Computed values

NiAs-type CrTe by r²SCAN => wavelength (dip in reflectance) 560 nm, reflectance (dip in reflectance) 19 %